Computed values

Compound; System; Method; Remark; Conduction band energy at the L point with respect to the CBM in the pristine host [eV]; Doping-induced change in the conduction valley offset E_L − E_c [eV]; Γ-valley offset from the conduction band edge in the undoped material [eV]; Change with doping in the energy of the zone-centre valley relative to the conduction band edge [eV]
F-43m AlSb containing 5.4×10²⁰ cm⁻³ of Ge_Sb defects (3.12% of Sb sites); non-SOC calculation, ordered array of charge-neutral dopants, undoped r2SCAN+rVV10 cell parameters; LAK on r2SCAN geometries; not checked against measurements; 0.216; -0.009; 0.705; -0.028